DFT results

[r2SCAN] hexagonal Sn₇Cl₂F₁₂ (space group #174): electrons per atom (filled shells, F 2p) = 5.6, band centre from the valence band top (filled shells, F 2p) = -4.46 eV
[r2SCAN] LaTiO2N (space group P1): electrons per atom (filled shells, O 2p) = 4.9, band centre from the valence band top (filled shells, O 2p) = -4.17 eV, electrons per atom (filled shells, N 2p) = 4.0, band centre from the valence band top (filled shells, N 2p) = -2.34 eV
[r2SCAN] rhombohedral Mg₃Al₄ (space group #166): electrons per atom (filled shells, Al 3p) = 2.7, band centre from the Fermi level (filled shells, Al 3p) = -3.40 eV
[r2SCAN] hexagonal La₂Ir₁₂P₇ (space group #174): electrons per atom (filled shells, P 3p) = 3.4, band centre from the Fermi level (filled shells, P 3p) = -6.27 eV
[r2SCAN] La2ZrN2S2 (space group I4/mmm): electrons per atom (filled shells, La 5d) = 1.3, band centre from the valence band top (filled shells, La 5d) = -3.01 eV, electrons per atom (filled shells, La 4f) = 0.2, band centre from the valence band top (filled shells, La 4f) = -2.02 eV, electrons per atom (filled shells, Zr 4d) = 2.0, band centre from the valence band top (filled shells, Zr 4d) = -3.31 eV
[r²SCAN+rVV10] triclinic LiBi₂Cl₇ (space group #2): electrons per atom (filled shells, Bi 6s) = 2.0, band centre from the valence band top (filled shells, Bi 6s) = -8.84 eV, electrons per atom (filled shells, Bi 6p) = 1.8, electrons per atom (filled shells, Cl 3p) = 5.5, band centre from the valence band top (filled shells, Cl 3p) = -1.63 eV
[r2SCAN] monoclinic NaSi (space group #15): electrons per atom (filled shells, Si 3p) = 3.1, band centre from the valence band top (filled shells, Si 3p) = -2.07 eV
[r²SCAN+rVV10] monoclinic La₄PtPSe₂ (space group #10): electrons per atom (filled shells, La 5d) = 2.0, band centre from the Fermi level (filled shells, La 5d) = -2.79 eV, electrons per atom (filled shells, La 4f) = 0.2, band centre from the Fermi level (filled shells, La 4f) = -2.60 eV, electrons per atom (filled shells, Pt 5d) = 8.9, band centre from the Fermi level (filled shells, Pt 5d) = -3.60 eV
[r2SCAN] Zr3Fe20B6 (space group Fm-3m): electrons per atom (filled shells, Zr 4d) = 3.2, band centre from the Fermi level (filled shells, Zr 4d) = -2.67 eV, electrons per atom (filled shells, Fe 3d) = 6.7, band centre from the Fermi level (filled shells, Fe 3d) = -2.80 eV, electrons per atom (filled shells, B 2p) = 3.0, band centre from the Fermi level (filled shells, B 2p) = -4.17 eV
[r²SCAN+rVV10] monoclinic La₃SbAsO (space group #11): electrons per atom (filled shells, O 2p) = 4.7, band centre from the Fermi level (filled shells, O 2p) = -5.05 eV
[r2SCAN] tetragonal La₂NiPt₃Si₄ (space group #115): electrons per atom (filled shells, Pt 5d) = 8.9, band centre from the Fermi level (filled shells, Pt 5d) = -4.37 eV, electrons per atom (filled shells, Si 3p) = 2.9, band centre from the Fermi level (filled shells, Si 3p) = -3.78 eV
[r2SCAN] orthorhombic AgBi₂IrO₈ (space group #65): electrons per atom (filled shells, Ir 5d) = 6.2, band centre from the Fermi level (filled shells, Ir 5d) = -4.69 eV, electrons per atom (filled shells, O 2p) = 4.9, band centre from the Fermi level (filled shells, O 2p) = -3.71 eV
[r2SCAN] tetragonal HgGaAlS₄ (space group #82): electrons per atom (filled shells, Hg 5d) = 9.9, band centre from the valence band top (filled shells, Hg 5d) = -5.83 eV, electrons per atom (filled shells, Ga 4s) = 0.9, band centre from the valence band top (filled shells, Ga 4s) = -7.28 eV, electrons per atom (filled shells, Ga 4p) = 1.7, electrons per atom (filled shells, Al 3p) = 1.6
[r²SCAN+rVV10] rhombohedral BiSb (space group #160): electrons per atom (filled shells, Bi 6s) = 1.9, band centre from the Fermi level (filled shells, Bi 6s) = -11.09 eV, electrons per atom (filled shells, Bi 6p) = 2.9, band centre from the Fermi level (filled shells, Bi 6p) = -3.22 eV, electrons per atom (filled shells, Sb 5s) = 1.8, band centre from the Fermi level (filled shells, Sb 5s) = -9.14 eV
[r2SCAN] orthorhombic ZrMn₅Al (space group #62): electrons per atom (filled shells, Zr 4d) = 3.3, band centre from the Fermi level (filled shells, Zr 4d) = -2.00 eV, electrons per atom (filled shells, Mn 3d) = 5.7, band centre from the Fermi level (filled shells, Mn 3d) = -2.87 eV, electrons per atom (filled shells, Al 3p) = 2.8, band centre from the Fermi level (filled shells, Al 3p) = -3.06 eV
[r2SCAN] monoclinic AgHg(CO₃)₂ (space group #15): electrons per atom (filled shells, O 2p) = 4.8, band centre from the valence band top (filled shells, O 2p) = -3.92 eV
[r2SCAN] rhombohedral V₂IrC (space group #160): electrons per atom (filled shells, V 3d) = 3.9, band centre from the Fermi level (filled shells, V 3d) = -2.82 eV, electrons per atom (filled shells, Ir 5d) = 7.8, band centre from the Fermi level (filled shells, Ir 5d) = -3.39 eV, electrons per atom (filled shells, C 2p) = 3.3, band centre from the Fermi level (filled shells, C 2p) = -4.74 eV
[r2SCAN] orthorhombic Pt₅Zn₂Ge (space group #55): electrons per atom (filled shells, Ge 4p) = 3.0, band centre from the Fermi level (filled shells, Ge 4p) = -5.16 eV
[r2SCAN] CuAu8Ge2 (space group C2/m): electrons per atom (filled shells, Cu 3d) = 9.8, band centre from the Fermi level (filled shells, Cu 3d) = -2.58 eV, electrons per atom (filled shells, Au 5d) = 9.7, band centre from the Fermi level (filled shells, Au 5d) = -4.54 eV, electrons per atom (filled shells, Ge 4s) = 1.8, band centre from the Fermi level (filled shells, Ge 4s) = -8.29 eV
[r2SCAN] cubic CoRuZnSn (space group #216): electrons per atom (filled shells, Co 3d) = 8.0, band centre from the Fermi level (filled shells, Co 3d) = -1.83 eV, electrons per atom (filled shells, Ru 4d) = 7.9, band centre from the Fermi level (filled shells, Ru 4d) = -2.17 eV, electrons per atom (filled shells, Zn 3d) = 10, band centre from the Fermi level (filled shells, Zn 3d) = -7.41 eV
[r2SCAN] hexagonal Cu₂Sn₃ (space group #194): electrons per atom (filled shells, Cu 3d) = 9.7, band centre from the Fermi level (filled shells, Cu 3d) = -3.60 eV, electrons per atom (filled shells, Sn 5s) = 1.6, band centre from the Fermi level (filled shells, Sn 5s) = -7.16 eV, electrons per atom (filled shells, Sn 5p) = 2.7, band centre from the Fermi level (filled shells, Sn 5p) = -3.54 eV
[r²SCAN+U] monoclinic K₂Mn₃(AsO₄)₃ (space group #15): electrons per atom (filled shells, As 4p) = 1.2, band centre from the Fermi level (filled shells, As 4p) = -6.08 eV, electrons per atom (filled shells, O 2p) = 5.1, band centre from the Fermi level (filled shells, O 2p) = -3.83 eV
[r²SCAN+U] orthorhombic ZnNiVO₄ (space group #74): electrons per atom (filled shells, Zn 3d) = 9.9, band centre from the valence band top (filled shells, Zn 3d) = -5.35 eV, electrons per atom (filled shells, Ni 3d) = 8.2, band centre from the valence band top (filled shells, Ni 3d) = -3.12 eV, electrons per atom (filled shells, V 3d) = 2.9, band centre from the valence band top (filled shells, V 3d) = -3.42 eV
[r2SCAN] monoclinic Pd₈Ge₂S (space group #12): electrons per atom (filled shells, S 3p) = 4.4, band centre from the Fermi level (filled shells, S 3p) = -5.84 eV